Computed values

Q: What does r²SCAN give for orthorhombic La-Rh-Hg compound LaRhHg (space group Cmcm, #63)?
A: The CIE L* is 78, the CIELAB a* is 2, the yellowness (b*) is 5 and the CIELAB chroma C* is 5.

Q: What does r²SCAN give for orthorhombic La<sub>3</sub>ScGe<sub>2</sub> (lanthanum scandium germanide) (space group Immm, #71)?
A: The CIE L* is 74, the CIELAB a* is 3, the yellowness (b*) is 3 and the CIELAB chroma C* is 5.